alpha-Al2O3 (R-3c), hydrogen–zinc defect pair (H(i)–Zn(Al)), in its lowest form at each charge / hybrid DFT (HSE06) (remark: the supercell may bias an open shell's anisotropy; not checked against measurements) / thermodynamic transition level ε(+2/+1) relative to the valence band maximum at a hydrostatic volumetric strain of -1.5% 0.319 eV / thermodynamic transition level ε(+2/+1) relative to the valence band maximum at a hydrostatic volumetric strain of +1.5% 0.427 eV / Fermi level above EV at which the stable charge state changes between +2 and +1, with -2% biaxial strain in the (001) plane 0.187 eV / Fermi level above EV at which the stable charge state changes between +2 and +1, with +2% biaxial strain in the (001) plane 0.327 eV / (+2/+1) charge transition level above the VBM at -1% strain under uniaxial stress along [100], most favorable defect orientation 0.328 eV / (+2/+1) charge transition level above the VBM at +1% strain under uniaxial stress along [100], most favorable defect orientation 0.342 eV
HfZrO4 (Pc), lanthanum–lanthanum defect pair (La(Zr)–La(Hf)), an ordered alloy, in its lowest form at each charge / hybrid DFT (HSE06) (remark: the pair may not be bound; its two charges lie on unlike sites or axes; not checked against measurements) / thermodynamic transition level ε(0/-2) relative to the valence band maximum at a hydrostatic volumetric strain of -1.5% 1.176 eV / thermodynamic transition level ε(0/-2) relative to the valence band maximum at a hydrostatic volumetric strain of +1.5% 1.173 eV / Fermi level above EV at which the stable charge state changes between 0 and -2, with -2% biaxial strain in the (001) plane 1.149 eV / Fermi level above EV at which the stable charge state changes between 0 and -2, with +2% biaxial strain in the (001) plane 1.181 eV / defect level E(0/-2) − Ev, uniaxially stressed along [100] to -1% strain 1.161 eV / defect level E(0/-2) − Ev, uniaxially stressed along [100] to +1% strain 1.181 eV
rhombohedral LaAlO3 (R-3c), calcium–calcium defect pair (Ca(La)–Ca(La)), in its lowest form at each charge / hybrid DFT (HSE06) (remark: rough, as the host's stress is far from linear; the supercell may bias an open shell's anisotropy; not checked against measurements) / thermodynamic transition level ε(0/-1) relative to the valence band maximum at a hydrostatic volumetric strain of -1.5% 0.669 eV / thermodynamic transition level ε(0/-1) relative to the valence band maximum at a hydrostatic volumetric strain of +1.5% 0.803 eV / Fermi level above EV at which the stable charge state changes between 0 and -1, with +2% biaxial strain in the (001) plane 0.689 eV / (0/-1) charge transition level above the VBM at -1% strain under uniaxial stress along [100], most favorable defect orientation 0.690 eV / (0/-1) charge transition level above the VBM at +1% strain under uniaxial stress along [100], most favorable defect orientation 0.714 eV
MgO (Fm-3m), Li on Mg's site next to Sc on Mg's site, in its lowest form at each charge / hybrid DFT (HSE06) (remark: the supercell may bias an open shell's anisotropy; a charge isn't stable at this strain; not checked against measurements) / thermodynamic transition level ε(+1/0) relative to the valence band maximum at a hydrostatic volumetric strain of -1.5% -0.005 eV / charge transition level ε(+1/0) relative to the VBM at -2% biaxial strain in the (001) plane, most favorable defect orientation -0.065 eV / (+1/0) charge transition level above the VBM at -1% strain under uniaxial stress along [110], most favorable defect orientation -0.020 eV / (+1/0) charge transition level above the VBM at +1% strain under uniaxial stress along [110], most favorable defect orientation -0.006 eV
4H-SiC (P63mc), oxygen–magnesium defect pair (O(i)–Mg(Si)), in its lowest form at each charge / hybrid DFT (HSE06) (remark: not checked against measurements) / thermodynamic transition level ε(-1/-2) relative to the valence band maximum at a hydrostatic volumetric strain of -1.5% 2.405 eV / thermodynamic transition level ε(-1/-2) relative to the valence band maximum at a hydrostatic volumetric strain of +1.5% 2.377 eV / Fermi level above EV at which the stable charge state changes between -1 and -2, with -2% biaxial strain in the (001) plane 2.666 eV / Fermi level above EV at which the stable charge state changes between -1 and -2, with +2% biaxial strain in the (001) plane 2.007 eV / (-1/-2) charge transition level above the VBM at -1% strain under uniaxial stress along [100], most favorable defect orientation 2.364 eV / (-1/-2) charge transition level above the VBM at +1% strain under uniaxial stress along [100], most favorable defect orientation 2.222 eV
monoclinic Ga2O3, iron–carbon defect pair (Fe(Ga)–C(O)), in its lowest form at each charge / hybrid DFT (HSE06) (remark: the pair may not be bound; the supercell may bias an open shell's anisotropy; not checked against measurements) / thermodynamic transition level ε(0/-1) relative to the valence band maximum at a hydrostatic volumetric strain of -1.5% 3.429 eV / thermodynamic transition level ε(0/-1) relative to the valence band maximum at a hydrostatic volumetric strain of +1.5% 3.422 eV / Fermi level above EV at which the stable charge state changes between 0 and -1, with -2% biaxial strain in the (001) plane 3.195 eV / Fermi level above EV at which the stable charge state changes between 0 and -1, with +2% biaxial strain in the (001) plane 3.498 eV / defect level E(0/-1) − Ev, uniaxially stressed along [100] to -1% strain 3.350 eV / defect level E(0/-1) − Ev, uniaxially stressed along [100] to +1% strain 3.496 eV
AlN, hydrogen–beryllium defect pair (H(i)–Be(Al)), in its lowest form at each charge / hybrid DFT (HSE06) (remark: the pair may not be bound; not checked against measurements) / thermodynamic transition level ε(0/-2) relative to the valence band maximum at a hydrostatic volumetric strain of -1.5% 4.422 eV / thermodynamic transition level ε(0/-2) relative to the valence band maximum at a hydrostatic volumetric strain of +1.5% 4.408 eV / Fermi level above EV at which the stable charge state changes between 0 and -2, with -2% biaxial strain in the (001) plane 4.657 eV / Fermi level above EV at which the stable charge state changes between 0 and -2, with +2% biaxial strain in the (001) plane 4.147 eV / (0/-2) charge transition level above the VBM at -1% strain under uniaxial stress along [100], most favorable defect orientation 4.464 eV / (0/-2) charge transition level above the VBM at +1% strain under uniaxial stress along [100], most favorable defect orientation 4.366 eV
c-BN, magnesium-on-boron substitution (Mg(B)), in its lowest form at each charge / hybrid DFT (HSE06) (remark: not checked against measurements) / thermodynamic transition level ε(0/-1) relative to the valence band maximum at a hydrostatic volumetric strain of -1.5% 0.597 eV / thermodynamic transition level ε(0/-1) relative to the valence band maximum at a hydrostatic volumetric strain of +1.5% 0.580 eV / charge transition level ε(0/-1) relative to the VBM at -2% biaxial strain in the (001) plane, most favorable defect orientation 0.527 eV / charge transition level ε(0/-1) relative to the VBM at +2% biaxial strain in the (001) plane, most favorable defect orientation 0.407 eV / (0/-1) charge transition level above the VBM at -1% strain under uniaxial stress along [110], most favorable defect orientation 0.564 eV / (0/-1) charge transition level above the VBM at +1% strain under uniaxial stress along [110], most favorable defect orientation 0.553 eV
baddeleyite-type HfO2, hydrogen–calcium defect pair (H(i)–Ca(Hf)), in its lowest form at each charge / hybrid DFT (HSE06) (remark: the pair may not be bound; not checked against measurements) / thermodynamic transition level ε(-1/-3) relative to the valence band maximum at a hydrostatic volumetric strain of -1.5% 4.655 eV / thermodynamic transition level ε(-1/-3) relative to the valence band maximum at a hydrostatic volumetric strain of +1.5% 4.572 eV / Fermi level above EV at which the stable charge state changes between -1 and -3, with +2% biaxial strain in the (001) plane 4.526 eV / defect level E(-1/-3) − Ev, uniaxially stressed along [100] to -1% strain 4.639 eV / defect level E(-1/-3) − Ev, uniaxially stressed along [100] to +1% strain 4.566 eV
Si2N2O (Cmc21), P on Si's site next to P on Si's site, in its lowest form at each charge / hybrid DFT (HSE06) (remark: the pair may not be bound; not checked against measurements) / thermodynamic transition level ε(+2/0) relative to the valence band maximum at a hydrostatic volumetric strain of -1.5% 3.382 eV / thermodynamic transition level ε(+2/0) relative to the valence band maximum at a hydrostatic volumetric strain of +1.5% 3.206 eV / Fermi level above EV at which the stable charge state changes between +2 and 0, with -2% biaxial strain in the (001) plane 3.586 eV / Fermi level above EV at which the stable charge state changes between +2 and 0, with +2% biaxial strain in the (001) plane 3.052 eV / defect level E(+2/0) − Ev, uniaxially stressed along [100] to -1% strain 3.319 eV / defect level E(+2/0) − Ev, uniaxially stressed along [100] to +1% strain 3.257 eV
monoclinic ZrO2 (P21/c), Ca on Zr's site next to N on O's site, in its lowest form at each charge / hybrid DFT (HSE06) (remark: the supercell may bias an open shell's anisotropy; not checked against measurements) / thermodynamic transition level ε(+2/+1) relative to the valence band maximum at a hydrostatic volumetric strain of -1.5% 1.854 eV / thermodynamic transition level ε(+2/+1) relative to the valence band maximum at a hydrostatic volumetric strain of +1.5% 1.952 eV / Fermi level above EV at which the stable charge state changes between +2 and +1, with -2% biaxial strain in the (001) plane 2.038 eV / Fermi level above EV at which the stable charge state changes between +2 and +1, with +2% biaxial strain in the (001) plane 1.855 eV / defect level E(+2/+1) − Ev, uniaxially stressed along [100] to -1% strain 1.868 eV / defect level E(+2/+1) − Ev, uniaxially stressed along [100] to +1% strain 1.939 eV
Si, oxygen–sulfur defect pair (O(i)–S(Si)), in its lowest form at each charge / hybrid DFT (HSE06) / thermodynamic transition level ε(+1/0) relative to the valence band maximum at a hydrostatic volumetric strain of -1.5% 0.703 eV / thermodynamic transition level ε(+1/0) relative to the valence band maximum at a hydrostatic volumetric strain of +1.5% 0.873 eV / charge transition level ε(+1/0) relative to the VBM at +2% biaxial strain in the (001) plane, most favorable defect orientation 0.633 eV / (+1/0) charge transition level above the VBM at -1% strain under uniaxial stress along [110], most favorable defect orientation 0.638 eV / (+1/0) charge transition level above the VBM at +1% strain under uniaxial stress along [110], most favorable defect orientation 0.813 eV
GaAs, vacancy–tin defect pair (V(Ga)–Sn(Ga)), in its lowest form at each charge / hybrid DFT (HSE06) / thermodynamic transition level ε(-1/-2) relative to the valence band maximum at a hydrostatic volumetric strain of -1.5% 0.486 eV / thermodynamic transition level ε(-1/-2) relative to the valence band maximum at a hydrostatic volumetric strain of +1.5% 0.506 eV / charge transition level ε(-1/-2) relative to the VBM at +2% biaxial strain in the (001) plane, most favorable defect orientation 0.393 eV / (-1/-2) charge transition level above the VBM at -1% strain under uniaxial stress along [110], most favorable defect orientation 0.460 eV / (-1/-2) charge transition level above the VBM at +1% strain under uniaxial stress along [110], most favorable defect orientation 0.482 eV
α-quartz SiO2, copper–carbon defect pair (Cu(i)–C(O)), in its lowest form at each charge / hybrid DFT (HSE06) (remark: the spin is unsure; the supercell may bias an open shell's anisotropy; not checked against measurements) / thermodynamic transition level ε(+1/0) relative to the valence band maximum at a hydrostatic volumetric strain of -1.5% 3.116 eV / thermodynamic transition level ε(+1/0) relative to the valence band maximum at a hydrostatic volumetric strain of +1.5% 3.061 eV / Fermi level above EV at which the stable charge state changes between +1 and 0, with -2% biaxial strain in the (001) plane 3.155 eV / Fermi level above EV at which the stable charge state changes between +1 and 0, with +2% biaxial strain in the (001) plane 3.018 eV / (+1/0) charge transition level above the VBM at -1% strain under uniaxial stress along [100], most favorable defect orientation 3.112 eV / (+1/0) charge transition level above the VBM at +1% strain under uniaxial stress along [100], most favorable defect orientation 3.070 eV
beta-Si3N4, titanium–carbon defect pair (Ti(Si)–C(Si)), in its lowest form at each charge / hybrid DFT (HSE06) (remark: the supercell may bias an open shell's anisotropy; its two charges lie on unlike sites or axes; not checked against measurements) / thermodynamic transition level ε(+1/0) relative to the valence band maximum at a hydrostatic volumetric strain of -1.5% 0.580 eV / thermodynamic transition level ε(+1/0) relative to the valence band maximum at a hydrostatic volumetric strain of +1.5% 0.905 eV / Fermi level above EV at which the stable charge state changes between +1 and 0, with -2% biaxial strain in the (001) plane 0.186 eV / Fermi level above EV at which the stable charge state changes between +1 and 0, with +2% biaxial strain in the (001) plane 1.378 eV / (+1/0) charge transition level above the VBM at -1% strain under uniaxial stress along [100], most favorable defect orientation 0.738 eV / (+1/0) charge transition level above the VBM at +1% strain under uniaxial stress along [100], most favorable defect orientation 0.857 eV
rutile SnO2 (P42/mnm), Sc on Sn's site, in its lowest form at each charge / hybrid DFT (HSE06) (remark: the supercell may bias an open shell's anisotropy; not checked against measurements) / thermodynamic transition level ε(+1/0) relative to the valence band maximum at a hydrostatic volumetric strain of -1.5% 0.300 eV / thermodynamic transition level ε(+1/0) relative to the valence band maximum at a hydrostatic volumetric strain of +1.5% 0.341 eV / Fermi level above EV at which the stable charge state changes between +1 and 0, with -2% biaxial strain in the (001) plane 0.304 eV / Fermi level above EV at which the stable charge state changes between +1 and 0, with +2% biaxial strain in the (001) plane 0.355 eV / defect level E(+1/0) − Ev, uniaxially stressed along [100] to -1% strain 0.321 eV / defect level E(+1/0) − Ev, uniaxially stressed along [100] to +1% strain 0.325 eV